compound & space group & case & functional & result \\
\hline
GeSi12C & R3m & - & r2SCAN+SOC & density of states within about 0.4 eV of the Fermi energy 0.042 states/eV per atom \\
Co$_2$Pt$_2$PdNi & P4mm & - & optB88-vdW & density of states within about 0.4 eV of the Fermi energy 1.268 states/eV per atom; DOS spin polarization near E$_F$ -50.86 %; largest on-site spin moment 1.820 μ_B \\
TiAu$_2$ & I4/mmm & Mg substituting for Ti (MgTi), 20% Mg-doped & N12 & density of states within about 0.4 eV of the Fermi energy 0.609 states/eV per atom; net magnetic moment of the simulation cell (spin only) 0.000 μ_B; largest on-site spin moment 0.000 μ_B \\
InAlAs2 & Amm2 & S substituting for As (next to 1 As), 1 in 18 & PBEsol & density of states within about 0.4 eV of the Fermi energy 0.339 states/eV per atom \\
BaAuZnIn & R3m & - & HSE06 & density of states within about 0.4 eV of the Fermi energy 0.567 states/eV per atom \\
monoclinic B$_4$NP$_2$As & No. 8 & boron-site zinc (next to 3 As and 1 P), 1/16 substitution & LDA & density of states within about 0.4 eV of the Fermi energy 0.070 states/eV per atom \\
AgCu$_2$AuSn$_2$ & C2/c & Hg substituting for Ag (HgAg), 1-in-6 replacement & rVV10 & density of states within about 0.4 eV of the Fermi energy 0.332 states/eV per atom \\
Ca4Cu & P-1 & Ag substituting for Cu, 1 in 6 & r2SCAN+SOC & density of states within about 0.4 eV of the Fermi energy 0.899 states/eV per atom \\
Pt$_5$Zn$_6$ & Immm & - & GAM & density of states within about 0.4 eV of the Fermi energy 0.244 states/eV per atom \\
TiPd$_2$ & I4/mmm & In substituting for Pd (InPd), 1-in-18 replacement & PBEsol & density of states within about 0.4 eV of the Fermi energy 0.592 states/eV per atom \\
rock-salt scandium monoselenide & - & In substituting for Sc (InSc), 1-in-16 replacement & r2SCAN & density of states within about 0.4 eV of the Fermi energy 0.530 states/eV per atom \\
hP12-WB2 & P63/mmc & V substituting for W, 1 in 16 & r2SCAN+rVV10 & density of states within about 0.4 eV of the Fermi energy 0.254 states/eV per atom \\
NbFeB$_4$ & P6/mmm & neutral vacancy on the Nb sublattice (VNb), supercell size: 24 atoms & HSEsol & density of states within about 0.4 eV of the Fermi energy 0.256 states/eV per atom \\
Sr$_6$PtNi & P$\bar{3}$1c & Ir substituting for Pt (IrPt), 1-in-4 replacement & HSE06 & density of states within about 0.4 eV of the Fermi energy 0.546 states/eV per atom \\
ordered BaGa$_{1.5}$Al$_{0.5}$ & Fmmm & neutral vacancy on the Ba sublattice (VBa) (next to 2 Al and 10 Ga), supercell size: 24 atoms & WC & density of states within about 0.4 eV of the Fermi energy 0.674 states/eV per atom \\
Nb$_4$Pt & Fmmm & neutral antisite Nb on the Pt sublattice (NbPt), supercell size: 35 atoms & mTASK & density of states within about 0.4 eV of the Fermi energy 0.884 states/eV per atom \\